According to RPBE//rev-vdW-DF2, the reaction Ir(MeCp)(cod)* + O* → Ir(cod)* + cyclo[C(CH3)(O)CHCHCHCH]* on Ir(211) (cod: 1,5-cyclooctadiene) (remark: this method puts whole depositions too far uphill) has an energy of reaction with all species adsorbed separately of -1.22 eV.

According to a collision-limit estimate on PBE0-D3(BJ) with Lindemann falloff, the gas-phase reaction CH3CHCO → CH2CHCO + H (remark: not checked against measurements) has a log10(k_max / s⁻¹) at 300 °C in 100 Pa N₂, with k_max an upper bound on the rate constant of -16.1.

According to RPBE on rescaled rev-vdW-DF2 geometries, Rh-substituted tetragonal MoSi₂(112) (Si-terminated, one Si → Rh, site depth 4.4 Å) (remark: the same calculation in rev-vdW-DF2 missed its lab check on pure metals) has a formation energy of substitutional Rh on the Si site (referenced to the elemental solids) of 2.29 eV.

At the optB88-vdW//rev-vdW-DF2 level, Rh(CH₂CHCH) on Si-terminated MnP-type RhSi(011), axes b < a < c (remark: the same calculation in rev-vdW-DF2 missed its lab check) shows a formation energy relative to Rh(s), CH₄(g) and H₂(g) of 2.97 eV.

According to rev-vdW-DF2 on r²SCAN+rVV10 geometries, Ti adatom on a free-standing 1H-MoSe₂ monolayer with a V_Se2 column vacancy (top and bottom Se of the same column missing) (remark: the same calculation in r2SCAN+rVV10 missed its lab check) has a −ΔE_ads at the most stable site, relative to the free atom of 5.13 eV, an energy at the top of the pass-through barrier, relative to the atom far from the sheet of -2.96 eV, an energy relative to an adatom on the pristine sheet at its deepest site of -2.96 eV and a relative energy of the pass-through transition state (zero: adatom on pristine sheet) of -0.79 eV.

At the PW6B95-D3(BJ)//ωB97X-D3(BJ) level, an intermediate in the gas-phase addition of BH₃ to MoOCl₃ to form MoH(BH₂O)Cl₃ (doublet, with both the old and the new bonds) (remark: not checked against measurements) shows a 298 K enthalpy referenced to the isolated reactants of -84.0 kJ/mol.

According to optB88-vdW//rev-vdW-DF2, the reaction Ni(EtCp)2* + H* → Ni(EtCp)* + EtCpH* on Al/Ni-terminated NiAl(110) (EtCpH: 1-ethylcyclopentadiene) (remark: the same calculation in rev-vdW-DF2 missed its lab check; the path may rise further; only an estimate, as no saddle converged) has a ΔE‡ from the separately adsorbed reactants of 1.09 eV.

According to PBE0-D3(BJ), the gas-phase reaction Cu(dmamp) → Cu + dmamp (dmamp: 1-dimethylamino-2-methyl-2-propoxo) has a reactant Cu-O distance to the leaving group of 1.862 Å, a reactant Cu-N distance to the leaving group of 2.050 Å, a total Wiberg-Mayer bond order to the leaving ligand of 0.69, a Bader charge of the leaving ligand in the reactant of -0.57 e and a vertical bond dissociation energy, electronic energy only of 313 kJ/mol.

According to ωB97M-V//ωB97X-D3(BJ), the reaction SiH₂FI(g) + e⁻ → SiH₂F(g) + I⁻(g) (remark: not checked against measurements) has a minimum energy thermochemically required for the reaction at 0 K of 0.34 eV.

At the RPBE ΔSCF on r²SCAN+rVV10 geometries level, a Si atom (bonded to N and 3 C) of intact adsorbed SiMe3(NMe2) on clean (0001) surface of ruthenium (coverage = 0.99/nm2) (remark: not checked against measurements; the hole is probably overscreened in this small cell) shows a core-level Si 2p3/2 binding-energy shift (relative to Si bonded to N and 3 C in gaseous SiMe3(NMe2), after adding the adsorbate-free surface's work function) of 0.17 eV.

According to rev-vdW-DF2, substitutional As at the Pt site 4.0 Å below the Si-terminated PtSi(011) surface (unit cell with b < a < c) has a h_As above the clean-surface top atomic plane of -3.95 Å, a deviation of the arsenic atom from the regular lattice position of 0.33 Å, an As–Si NN distance of 2.39 Å, an As–Pt NN distance of 2.77 Å, a Bader charge of the arsenic atom of -0.37 e and a largest atomic displacement in the host lattice of 0.25 Å.

According to r²SCAN, Ir vacancy in IrSi (Pnma) (remark: the perfect crystal would probably distort at 0 K; the crystal distorts easily, so it may depend on the cell) has a defect relaxation volume (96-site supercell) of -3.6 Å3.

According to GGA-PBEsol, an N vacancy in a stack of amorphous Ta2O5 between TiN(001) electrodes (4.2 Å inside the electrode from interface 1, at a site bonded to 6 Ti, 8.6×10¹³ per cm²) (remark: one site in one model; not checked against measurements) has an E_form (E_F = electrode Fermi level, μ referenced to molecular N₂) of 2.71 eV.

According to r²SCAN+rVV10, amorphous HfO₂, initial OH coverage 6.7 nm⁻², adsorbed HCl amount 0.8 nm⁻² (1.20 nm² surface cell) (remark: a rebuilt layer, which a real surface needn't reach; one patch of a glass that a learned potential made) has a vacuum potential energy step change from the unmodified surface, relative to the deep-slab potential of 0.31 eV.

According to r²SCAN+rVV10//rev-vdW-DF2, the surface reaction SiICH₂CHCH₂_ads → SiCH₂CHCH₂_ads + I_ads on CoSi(100), Co/Si termination (remark: the same calculation in rev-vdW-DF2 missed its lab check; the slab's lower magnetic state isn't used) has an intrinsic activation energy of the surface step, from the adsorbed reactant of 0.37 eV.

According to r²SCAN, Td-tungsten telluride (r²SCAN geometry, a < b < c setting) (remark: without dispersion, so weakly bound layers or chains may lie too far apart; its Fermi surface is small, so slight doping could change this greatly) has a v_F (Fermi-surface average) of 3.09 ×10⁵ m/s.

According to r²SCAN, Ru diffusion via vacancies in wolfram (#229) (substitutional on the W site, paired with V_W) (remark: this method missed its lab check on differences between solutes) has an E_a for diffusion, equilibrium c_v of 4.88 eV and a diffusion activation energy at constant vacancy concentration of 1.27 eV.

At the r²SCAN + Boltzmann transport with a constant mean free path level, LuRu₃B₂ (#191) (at the r2SCAN equilibrium geometry) (remark: this method missed its lab check; the bands' parts of the mean Hall coefficient nearly cancel, so unequal scattering could change even its sign) shows an apparent carrier conc. n_Hall at 295 K (from magnitude of avg. R_H) of 9.64 ×10²² cm⁻³ and a Hall mobility at 295 K normalized to a 1 nm mean free path of 0.581 cm²/Vs.

According to HSE, a Ga dangling bond back-bonded to three N atoms near the interface of Si₃N₄ on the polar faces of GaN (0.6 Å inside GaN from interface 1, Si₃N₄/GaN on the (0001) Ga face) (remark: one site in one model) has a net spin magnetic moment in charge state +1 of 0.00 μ_B, a shortest interatomic distance from the Ga atom to a bonded neighbour, N, charge state +1 of 1.865 Å and an IAO-based partial atomic charge on Ga at total charge +1 of 0.93 e.

At the r²SCAN level, an O atom (bonded to 2 In and 2 Zn; 3.04 Å from the defect) at an O vacancy (charge 0; the missing O was bonded to 1 In, 1 Ga and 1 Zn; nearest metals In at 1.4 Å, Ga at 1.4 Å, Zn at 2.6 Å, Zn at 3.4 Å and Zn at 3.5 Å) in low-density amorphous InGaZnO₄ (5.24 g/cm³) (remark: such values missed their lab check; a learned potential made the glass) shows a C_Q(¹⁷O) of 3.80 MHz and a quadrupolar asymmetry parameter η_Q of 0.82.

At the PBEsol (partly with r²SCAN force constants) + T-matrix level, H at an interstitial site in w-aluminium nitride (q = +1) (remark: not checked against measurements; the defect's scattering is probably a little low; a weak resonance can come from the cell's size; rough, as an atom is too loosely held to be harmonic) shows a resonance frequency for phonon scattering of 1.6 THz.

According to rev-vdW-DF2, an ordered monolayer of the phosphonic acid C18H39O3P (R-PO(OH)2 → RPO3H* + H*, R = octadecyl, H* on a surface anion) on bare (001) surface of the monoclinic polymorph of WO₃ (remark: this kind of calculation missed its lab check; at one density or more, protons moved, so the layer isn't quite the equation's product) has a preferred areal density based on per-molecule energy (1.84 versus 3.69) of 3.69 molecules/nm².

According to ωB97M-V//ωB97X-D3(BJ), gaseous CH2FCF3 (name: 1,1,1,2-tetrafluoroethane) has a first adiabatic ionization energy of 11.92 eV.

According to GGA-PBEsol, a 5-atom Au cluster on bare MgO(100) (unreacted with the surface) (remark: the same calculation in r2SCAN+rVV10 missed its lab check; the program warned about an electronic state; the flat form isn't level) has an energy of the heaped or upright form less the flat-lying form of -0.36 eV.

At the rev-vdW-DF2 level, CHNH adsorbed on Si-terminated NbSi2(10-12) shows a net QTAIM charge on the adsorbate of -1.48 e, an adsorbate-induced work function change, one adsorbate per 1.53 nm² of -0.33 eV and a harmonic ν_max of the adsorbate of 3374 cm^-1.

At the B3LYP-D4/C-PCM level, the intermediate in the aqueous cleavage of the Ga-P bond of Ga(OH)2(H2O)-PH2 (a cluster model of GaP) by water (2 further explicit waters, in pure water, hydrolysis; at this point: with the bond whole and no new group other than water on the metal) shows a length of the Ga–P bond to the leaving group of 2.439 Å.

At the B3LYP-D4/C-PCM level, the aqueous cleavage of the Mo-O bond of MoO2(OH)-OMoO2OH (a cluster model of MoO3) by HF2⁻ (3 further explicit waters, etchant at 1 mol/L, a path on which the metal first binds the new group) (remark: this method missed its lab check; rough, as its top isn't a saddle; the metal has fewer neighbors than in many solids, so may react far more easily than its film; the metal may hold too few waters; ωB97M-V's barriers on metals are below measured ones; forms with a further bridge, which can be much lower, were left out) shows a ΔG(lower → upper point) at T = 25 °C using the barrier-determining pair from ωB97M-V of 25.7 kJ/mol.

At the CCSD(T)//ωB97X-D3(BJ) level, the gas-phase dissociation SiMe2(nBu) → SiMe2 + nBu (remark: not checked against measurements) shows a BDE at 0 K of 2.53 eV.

At the PBEsol ΔSCF on r²SCAN+rVV10 geometries level, a C atom (bonded to 2 H and 2 C, and to Mo of the surface) of intact adsorbed butanal on bare Mo(110) (coverage 0.89 per nm²) (remark: not checked against measurements) shows a core-level C 1s binding-energy shift (relative to C bonded to 2 H and 2 C in gaseous butanal, 1.50 and 1.52 Å from its heavy neighbours, after adding the adsorbate-free surface's work function) of -1.33 eV.

At the HSE06 (relaxed in HSE06) level, an O vacancy holding two H in amorphous Ga-Zn oxide (Ga:Zn = 1:2) (remark: a learned potential made the glass; not checked against measurements; the RPA puts such levels lower in energy) shows a standard deviation among sites of the thermodynamic charge transition level (+2/0) of 0.31 eV and a σ[ε(+2/0)] over sites, any downhill hops included for each charge state of 0.28 eV.

At the scalar-relativistic LDA level, an isolated C⁰–Sc⁰ atom pair (lowest state found, referenced to the free atoms) (remark: not checked against measurements) shows a two-body interaction energy at 0.1 Å separation of 9313.3 eV, a two-body interaction energy at 0.125 Å separation of 6542.2 eV, a two-body interaction energy at 0.15 Å separation of 4831.1 eV, a two-body interaction energy at 0.2 Å separation of 2862.3 eV, a two-body interaction energy at 0.25 Å separation of 1803.1 eV and a two-body interaction energy at 0.3 Å separation of 1190.9 eV.

According to HSE06-D3(BJ)//r²SCAN+rVV10 with a ωB97M-V cluster correction, the etch step (*O)2SiF2 + F(g) → (*O)SiF3 + *O• (F• breaking the Si-O back bond, from the Si side) on amorphous SiO₂ with 4.1×10¹⁴ F atoms/cm² (site with one Si atom initially bonded to two F (1.56, 1.58 Å) and two O (1.60, 1.61 Å), 1.45 nm² surface cell) (remark: not checked against measurements; one patch of a glass that a learned potential made; one site of one small amorphous model; the surface is metastable, as it has a lower form) has an adsorption energy of the reactant in the initial state, negative when bound of -0.03 eV and an E(product) − E(separated reactants) of -0.68 eV.